First-principles data

Task: estimate the DFT-PBEsol result for Pb4Sn3S6Se (Cm) (under an applied pressure of 2 GPa).
Answer: largest Sn–ligand distance in the first coordination shell 2.940 angstrom and ΔV/V0 -3.229 %

Task: estimate the DFT (LDA) result for Ca4Ni4Cd (C2/m) (in the Ca4Ni4Ga lattice).
Answer: calculated VBM–CBM gap 0.0 eV

Q: What does mTASK give for Al4BP5 (I-4m2)?
A: The hole effective mass (harmonic mean over directions) is 0.410 m₀.

Q: What does DFT (LDA) give for ScAlSi2 (P-3m1)?
A: The formation energy is -0.4 eV atom⁻¹.

Q: What does PET-OMat-S (machine-learned potential) give for HgZn4S3Se2 (Imm2)?
A: The volume per atom is 23 Å³/atom.

Q: What does TASK give for PdS2Br6 (P-1) (under an applied pressure of 2 GPa)?
A: The conduction-band effective mass is 0.64 m₀.

Q: What does BEEF-vdW give for MnNi14Sn (P4/mmm)?
A: The magnetization M is 0.6 μ_B/atom.

Task: estimate the TPSS result for MnAg3Zn4 (P4/mmm).
Answer: mean density of states in a window of roughly ±0.2 eV centred on EF 0.354 states/eV per atom, spin polarisation in the vicinity of the Fermi level -17.01 % and maximum spin magnetic moment on a single atom 2.963 μ_B

Task: estimate the DFT-HSE06 result for TlGaF6 (R-3).
Answer: calculated minimum direct band gap 4.958 eV

Task: estimate the DFT-HSE06 result for beta-Ge3N4 (P63/m).
Answer: calculated VBM–CBM gap 3.8 eV

Q: What does DFT-r2SCAN give for Pt2Ni3Al5 (C2/m) (+3% biaxial strain parallel to (001))?
A: The mean density of states in a window of roughly ±0.2 eV centred on EF is 0.378 states/eV per atom, the strain energy Es is 22.38 meV per atom and the average in-plane stress (tensile positive) is 8.850 GPa.

Q: What does MS0 give for ScRhSnAl4 (P4/mmm) (in the ScRhGaAl4 lattice)?
A: The calculated VBM–CBM gap is 0.0 eV.

Task: estimate the MACE-MPA-0 (machine-learned potential) result for LuGaO3 (Pm-3m).
Answer: volume per atom 11 Å³/atom

Task: estimate the DFT-PBEsol result for Li2SiSeO6 (R3).
Answer: conduction-band effective mass 0.86 m₀

Q: What does DFT-HSE06 give for Ge4Si5C3 (Cm) (under an applied pressure of 4 GPa)?
A: The calculated VBM–CBM gap is 0.0 eV.

Q: What does DFT-PBEsol give for Ag2SiTe3 (Imm2)?
A: The frequency of the lowest Γ-point optical mode (negative values denote imaginary frequencies) is 25.87 cm^-1.